When Ag on Ti's site in anatase TiO2 (I41/amd) is calculated with DD-RSH-CAM, the closest silver–oxygen distance, charge state -2 is 2.07 Å, the Ag dopant offset from the lattice site at q = -2 is 0.05 Å, the closest silver–oxygen distance, charge state -3 is 2.18 Å and the Ag dopant offset from the lattice site at q = -3 is 0.01 Å. When an Ag interstitial defect in monoclinic hafnium oxide (#14) is calculated with HSE06 (remark: this charge state isn't settled), the closest silver–oxygen distance, charge state -2 is 2.21 Å and the closest silver–oxygen distance, charge state -3 is 2.23 Å.